According to r²SCAN on r²SCAN+rVV10 geometries, a C atom (bonded to 2 H, O and C; one of 5 alike) of intact adsorbed Nb(OEt)5 on OH-terminated α-cristobalite SiO2(101) bearing 4.9 single Si–OH groups per square nanometer (adsorbate coverage of 0.61 per nm²) has a Bader charge on C in the ground state of 0.59 e, a Bader charge of C with the core hole (hole charge included) of -0.54 e, a Bader electrons gained by the adsorbate upon core-hole creation (overestimates the charge transfer) of 0.06 and a range of initial-state C 1s core-level shifts among like atoms (max − min) of 0.38 eV.

According to r²SCAN+rVV10, tetragonal (P42/nmc) Hf0.5Zr0.5O2 with Mg on 3.12% of the cation sites and compensating vacancies on 1.56% of the O sites (clamped to the polar phase's (111) plane at +2% biaxial strain, in its own lowest orientation, one quasi-random Zr16Hf15MgO63 cell) (remark: not checked against measurements; the tetragonal cell is distorted, and is tetragonal only on average) has a mean high-frequency relative permittivity of 4.81.

At the r²SCAN level, AuAl2 (space group Fm-3m) (fluorite-type structure, in tension along [110], other stresses relaxed) (remark: this method missed its lab check) shows an ideal tensile strength (first maximum of the true stress) of 16.1 GPa and a σ_ideal/E of 0.136.

At the r²SCAN level, a substitutional Cu atom (Cu_C) in cubic diamond (carbon) (spin magnetic moments of 2 and 3 μB in charge states +1 and 0, respectively) (remark: the spin is unsure; such values missed their lab check) shows a PL FWHM (0 K, electron capture, initial charge +1) of 0.19 eV.

According to optB88-vdW//rev-vdW-DF2, the reaction RhF2* + H* → RhF* + HF* on the Al/Rh-terminated RhAl(110) surface (remark: the same calculation in rev-vdW-DF2 missed its lab check; only an estimate, as no saddle converged; further bonds break past the saddle) has an activation energy relative to the separately adsorbed reactants of 1.45 eV.

According to r²SCAN, an O atom (bonded to 3 In; to 4 In without the defect; 2.06 Å from the defect) at interstitial H (charge +1; as a hydroxyl; nearest metals In at 2.5 Å, Zn at 2.6 Å, In at 2.8 Å, In at 2.8 Å and Zn at 2.8 Å) in amorphous In-Ga-Zn oxide (In:Ga:Zn = 3:1:1) (remark: such values missed their lab check; a learned potential made the glass; includes a lasting rearrangement of the glass) has an electric quadrupole coupling constant C_Q of the O-17 nucleus of 3.21 MHz and a quadrupolar asymmetry of 0.41.

At the harmonic transition-state theory on RPBE//rev-vdW-DF2 level, the reaction CH3CH(CH2)NC(CH3)NCH(CH3)CH3* → CH3CH(CH3)NC(CH3)NC(CH2)CH3* + H* on Al-terminated θ-CuAl2(001) shows a log10 of the forward rate constant in s⁻¹ at 200 °C of 2.8, a log10 of the forward rate constant in s⁻¹ at 300 °C of 4.6, a log10 of the forward rate constant in s⁻¹ at 400 °C of 5.9 and a log10(k_rev/s⁻¹) at 300 °C, per site at unit coverages of 10.2.

According to r²SCAN, an additional palladium atom in the amorphous TaN matrix (relaxed from the largest voids, site-averaged) (remark: not checked against measurements; a learned potential made the glass; the glass settled further at some sites) has a solution energy referenced to bulk Pd of 0.50 eV.

According to RPBE//rev-vdW-DF2, the reaction SiH2F2* → SiH2F* + F* on Ru/Si-terminated CsCl-type RuSi(110) (remark: not checked against measurements) has a ΔEr (each adsorbed species calculated separately) of 0.67 eV.

At the r²SCAN + Landauer transport level, O interstitial at the asymmetric Σ33 (-2 -13 5)/(-3 -3 2) grain boundary in bcc Mo (misorientation angle 33.6°) (rank 86 among 90 sites, lowest MLIP energy first, solute density 0.72 nm⁻²) (remark: this method missed its lab check on pure metals' clean boundaries) shows an additional specific resistance due to the solute of 0.115 fΩ m², a RA of 0.953 fΩ m², a mean probability of electron backscattering into the (-2 -13 5) grain for incidence from that grain of 54.0 %, a mean probability of electron backscattering into the (-3 -3 2) grain for incidence from that grain of 53.3 % and a specific Landauer conductance (per unit area) of 0.5628 ×10¹⁵ S/m².

According to r²SCAN+rVV10 on rescaled rev-vdW-DF2 geometries, As in place of one Si atom 0.6 Å below the Ni-terminated δ-Ni2Si(100) surface (axes b < a < c, As relaxes off the site) (remark: the same calculation in rev-vdW-DF2 missed its lab check on pure metals) has a segregation energy ΔE_seg referenced to a like site 3.5 Å beneath the surface (negative values favour this site) of -1.47 eV.

At the r²SCAN level, an O atom (bonded to 1 In, 1 Ga and 1 Zn; 3.03 Å from the defect) at interstitial H (charge +1; as a hydroxyl; nearest metals Zn at 2.4 Å, Zn at 2.4 Å, In at 2.5 Å, Zn at 2.8 Å and In at 2.9 Å) in amorphous In-Ga-Zn-O (In:Ga:Zn = 5:1:6) (remark: not checked against measurements; a learned potential made the glass; without the cell's charged background, about 0.2 eV higher per unit of positive charge; with the core hole its sign may differ) shows an initial-state O 1s core-level binding energy shift relative to the O average in the defect-free film of 0.06 eV and an initial-state chemical shift of the O 1s XPS binding energy from the same atom's defect-free value of 0.15 eV.

According to ωB97M-V//ωB97X-D3(BJ), the gas-phase dissociation Si(NiPr2) → Si + NiPr2 (remark: not checked against measurements) has an energy required to break the bond at T = 0 K of 3.88 eV.

At the r²SCAN+rVV10 level, one HF molecule in H-free amorphous silicon oxycarbide with 9 at.% C (Si42C10O64 model) (most stable site in a single supercell, center 2.62 Å from the nearest unperturbed host atom, shortest guest–host distance d(H–O) = 1.69 Å, static) (remark: the glass is a bond-switching model; for the intact gas, which may also react with the glass) shows a net AIM charge on the molecule of -0.03 e, an intramolecular bond distance of 0.959 Å, a maximum host-atom displacement of 0.30 Å and a glass deformation energy E_def of 0.11 eV.

According to PBEsol on HSE06 geometries, a Fe dopant on a Hf site (Fe_Hf) in monoclinic hafnium dioxide (charge 0, spin 2, about C1 symmetry, nucleus: Hf with 7 O at 2.04 to 2.23 Å, 3.13 Å from the atom with the most spin) (remark: hardly checked against measurements for such a metal; the ground state is unsure; the isotropic part lacks core polarization) has an isotropic component of the ¹⁷⁷Hf hyperfine tensor of 5.20 MHz and a ¹⁷⁷Hf dipolar HFC A_dip (A∥ = A_iso + 2A_dip) of 0.62 MHz.

According to ωB97M-V/SMD//B3LYP-D4, the first transition state in the aqueous cleavage of the Sn-O bond of Sn(CH3)(OH)2-OSn(OH)2CH3 (a cluster model of a tin-oxo resist) by HBr (3 further explicit waters, etchant at 1 mol/L, its parts already together, a path on which the metal first binds the new group; at this point: Sn-Br forms) has a Sn(central)–O(leaving) Wiberg index of 0.51, a q_IAO(central Sn) of 1.84 e, a partial charge on the leaving oxygen from intrinsic atomic orbital analysis of -0.85 e and a Wiberg bond index (WBI) for the incipient Sn–Br bond of 0.14.

According to r²SCAN+rVV10, Pt(MeCp)Me3 adsorbed on fluorinated β-Ga2O3(010), with 2.9 terminal F and 8.7 bridging F per nm² (non-dissociative adsorption, θ = 0.73 nm⁻²) (remark: the surface is metastable, as it has a lower form; a bond of the surface opens) has a d_min(C_ads-Ga_surf) of 2.08 Å, a maximum adsorption-induced Pt–C bond length change of 0.142 Å, a largest-magnitude change in C-C bond length on adsorption (signed) of 0.069 Å and a maximum adsorption-induced C–H bond length change of 0.023 Å.

At the HSE06 level, BaPd2Sb2 (space group I4/mmm, No. 139) (cell and coordinates from the r²SCAN meta-GGA) (remark: without dispersion, so weakly bound layers or chains may lie too far apart) shows a resistivity–mean free path product for transport along a, constant-λ approximation of 17.8 ×10⁻¹⁶ Ω m², a ρ₀λ product along c (constant mean free path approximation) of 12.9 ×10⁻¹⁶ Ω m² and a ρλ (constant λ, from direction-averaged σ) of 15.8 ×10⁻¹⁶ Ω m².

At the HSE06 (relaxed in HSE06) level, O-site N in amorphous In-Ga mixed oxide ([In]:[Ga] = 3:1) (mean value over the sites) (remark: a learned potential made the glass; not checked against measurements, and a related check on crystals missed; the RPA puts such levels lower in energy) shows a (+1/-1) transition level below the conduction band of 0.50 eV.

According to r²SCAN+rVV10 on r²SCAN geometries, Ga dissolved interstitially in amorphous silicon nitride SiN:H with 20% H (net charge +3, Fermi energy at midgap, cell average over ground-state sites) (remark: not checked against measurements; the glass is a bond-switching model; the glass settled further in some cells; the guest binds to a flaw of the glass in some cells) has a solution energy referenced to bulk Ga of 4.66 eV and a solution energy with a gas-phase Ga atom as reference of 1.63 eV.

According to PBEsol, the step edge parallel to [1-11] between (110) terraces of tantalum metal (Ta) (space group Im-3m, No. 229) (obtained from the unreconstructed stepped (5 4 -1) surface with single-layer steps and 12.1 Å terraces) (remark: the same calculation in r2SCAN+rVV10 missed its lab check) has a formation energy per step-edge period of 513 meV and a formation energy per unit length of step edge of 180.5 meV/Å.

According to HSE06 on r²SCAN geometries, an O atom (bonded to 4 In; 2.74 Å from the defect) at an O vacancy holding one H (charge -1; as H on metal; the missing O was bonded to 3 In; nearest metals In at 1.8 Å, In at 1.9 Å, In at 2.2 Å, In at 3.5 Å and In at 3.5 Å) in In2O3 (amorphous) (remark: such values missed their lab check; a learned potential made the glass; it may ionize in a larger cell; metals trap two of the electrons, and in HSE06 such forms are almost never as stable as charge +1) has an electric quadrupole coupling constant C_Q of the O-17 nucleus of -2.86 MHz.

According to transition-state theory on r²SCAN+rVV10, one He atom in phosphosilicate glass with one P to eight Si (modelled as Si32P4O74) (at one cell's bottleneck, in a ring of 6 Si and 6 O atoms, centred 2.11 Å from the nearest atom of the undisturbed glass, closest contact He to O 2.29 Å) (remark: not checked against measurements; the glass is a bond-switching model; uncertain by an order of magnitude or more; a real film may be far more permeable) has a log₁₀[P/(mol m⁻¹ s⁻¹ Pa⁻¹)] (that cell, dilute gas, 25 °C) of -18.2, a log₁₀[P/(mol m⁻¹ s⁻¹ Pa⁻¹)] (that cell, dilute gas, 200 °C) of -16.4, a log₁₀[P/(mol m⁻¹ s⁻¹ Pa⁻¹)] (that cell, dilute gas, 400 °C) of -15.4 and a log₁₀[P/(mol m⁻¹ s⁻¹ Pa⁻¹)] (that cell, dilute gas, 900 °C) of -14.4.

According to HISS, interstitial H near the interface of amorphous Al2O3 on amorphous In3GaZn2O8 (0.5 Å into the amorphous In3GaZn2O8 from interface 1, bonded to 1 O at charge +1, bonded to 1 In + 1 Zn at charge -1) (remark: one site in one model; its depth differs with its charge; the same calculation in HSE06 missed its lab check) has a U_eff (q = 0) of -3.64 eV.

At the PBEsol on r²SCAN geometries level, an additional cobalt atom in the amorphous CaMgSi2O6 matrix (net charge +1, Fermi energy at midgap, cell average over ground-state sites) (remark: not checked against measurements; a learned potential made the glass; the glass settled further in some cells) shows a solution energy referenced to bulk Co of 2.39 eV and a solution energy with a gas-phase Co atom as reference of -3.43 eV.

According to ωB97M-V//r²SCAN+rVV10, SiCl4 adsorbed on GaN(0001), with NH2 on three in four of the top Ga atoms and NH3 on the rest (coverage 0.95 per nm², intact) (remark: not checked against measurements; the slab has an unscreened polarization field; at best metastable, as a reacted form is lower in r2SCAN+rVV10) has an E_ads (negative for stable adsorption) of -0.45 eV.

At the HSE06 on r²SCAN geometries level, an In atom (bonded to 5 O; 2.83 Å from the defect) at an O vacancy holding one H (charge -1; as H on metal; the missing O was bonded to 2 Ga and 2 Zn; nearest metals Zn at 1.3 Å, Zn at 1.6 Å, Ga at 2.3 Å, In at 2.8 Å and Ga at 3.2 Å) in a-InGaZnO4 obtained at a quenching rate of 3 K ps⁻¹ (remark: such values missed their lab check, which had only other elements; a learned potential made the glass; it may ionize in a larger cell; metals trap two of the electrons, and in HSE06 such forms are almost never as stable as charge +1; the sign means little, as η is near 1) shows a ¹¹⁵In quadrupolar coupling constant C_Q of 150 MHz.

At the PBE0-D3(BJ)//ωB97X-D3(BJ) level, the gas-phase electron-impact dissociative ionization e + NbF2Cl3 → NbF2Cl2⁺ + Cl + 2e (remark: not checked against measurements) shows a thermochemical threshold Eth(0 K) of 11.24 eV.

According to PW6B95-D3(BJ)//ωB97X-D3(BJ), the homogeneous gas reaction MoO2Br2 + Si2H6 → MoO(SiH3O)(SiH3)Br2 (addition route) (remark: not checked against measurements) has an enthalpic barrier at 298 K from infinitely separated reactants along the singlet reaction path of 118.2 kJ/mol.

According to transition-state theory on optB88-vdW//r²SCAN+rVV10, (cyclopentadienyl)tris(dimethylamido)hafnium adsorbed on a full inhibitor layer of acetic acid (bound by AcOH → C2H3O2* + ½ H2; 7.4 per nm²) on pristine W(110) (surface cell area 1.48 nm², p = 10 Pa) (remark: not checked against measurements; with estimated vibrations) has a log10(equilibrium coverage) of the molecularly adsorbed species at 250 °C, as a fraction of sites and with reactions neglected of -8.6.

At the ωB97M-V/C-PCM//B3LYP-D4 level, Ge-O bond breaking by HCl(aq) in a cluster model of germanium (GeH(GeH3)2-OH) (associative mechanism, 3 additional explicit waters, preformed etchant complex at 1 mol/L) (remark: this method missed its lab check) shows a relative Gibbs energy of the pre-reactive complex (25 °C, separated reactants as zero) of 12.7 kJ/mol, a Gibbs energy change at 25 °C on going from the separated reactants to transition state 1 (Ge-Cl formation accompanied by 2 H transfers) of 18.9 kJ/mol, a relative Gibbs energy of the intermediate adduct (25 °C, separated reactants taken as zero) of -13.5 kJ/mol and a Gibbs energy ΔG of the post-reactive complex relative to the reactants at infinite separation (25 °C) of -13.2 kJ/mol.

According to rev-vdW-DF2 on r²SCAN+rVV10 geometries, the reaction Si-Si + HF → Si-F + H-Si of one molecule with one Si-Si bond in silicon-rich amorphous SiN:H network in which H makes up 13% of the atoms (Si52N56H16 cell) (at one 2.56 Å bond picked for a low transition state, with the attacked Si bonded to 1 H, 2 N and 1 Si, and the leaving Si to 1 N and 3 Si at angles of 89°, 118° and 126° to the bond) (remark: the same calculation in r2SCAN+rVV10 missed its lab check on reaction energies; the glass is a bond-switching model) has a ΔrE relative to the infinitely separated molecule and glass, negative if exoergic of -0.80 eV.